Q: What does r2SCAN give for RhIrP in Fm-3m?
A: The shear modulus of elasticity is 100 GPa and the Young modulus is 268 GPa.

Q: What does r2SCAN give for indium gallium bismuth oxide (In34GaBi33O) in P1?
A: The E_form is -0.1 eV atom⁻¹.

Task: estimate the r2SCAN result for titanium tantalum niobium carbide (Ti2TaNbC4) in R-3m.
Answer: bulk modulus B 292 GPa

Q: What does optB86b-vdW give for palladium dioxide in P-3m1?
A: The atomic volume is 11 Å^3/atom.

Task: estimate the a search for surface states (r²SCAN) result for calcite-type indium orthoborate.
Answer: theoretical total in-gap energy width of surface states 0.71 eV, theoretical in-gap extent of occupied surface states above the bulk VBM 0.55 eV and theoretical intrusion of empty surface bands into the bulk gap 0.16 eV

Q: What does r²SCAN+D4 give for BiCu2SbS4 in Pm?
A: The crystal density is 5.84 g cm⁻³ and the energy above the convex hull of competing phases is 73 meV atom⁻¹.

Q: What does r²SCANh give for CuMg14BS16 in I-42m?
A: The crystal density is 2.24 g cm⁻³ and the energy above the convex hull of competing phases is 81 meV atom⁻¹.

Task: estimate the the study of adsorption in HSE06+D4 (starting from r²SCAN's structures) result for the (100) surface of sulvanite-type Cu3TaS4 in P-43m (slab: large).
Answer: CO adsorption energy (HSE06+D4) -1.41 eV

Task: estimate the r2SCAN result for scandium hafnium nitride (ScHf9N12) in P2/m.
Answer: E_form -1.9 eV atom⁻¹

Q: What does r2SCAN give for La23PdO24(O2)12 in Pm?
A: The atomic volume is 16 Å^3/atom.

Q: What does r2SCAN give for Ti3Si2N6 in R-3m?
A: The shear modulus of elasticity is 91 GPa and the Young modulus is 218 GPa.

Q: What does r2SCAN give for interstitial O in Ca3Ga in Pnma?
A: The net spin moment change of the simulation cell after inserting one oxygen atom is -1.83 μB.

Task: estimate the r²SCAN+rVV10 result for the (11-20) surface of intermetallic Sr3Pt2 in R-3.
Answer: workfunction 2.6 eV

Q: What does r2SCAN give for magnesium scandium aluminum oxide (MgSc4Al6O16) in P2/c?
A: The net magnetic moment μ is 0.0 μ_B/atom.

Task: estimate the r2SCAN result for barium titanium tin oxide (Ba2TiSnO6) in Fm-3m.
Answer: bulk modulus B 169 GPa

Task: estimate the HSE06 result for strontium cobalt niobium oxide (Sr3CoNbO7) in Aea2.
Answer: E_form -2.6 eV atom⁻¹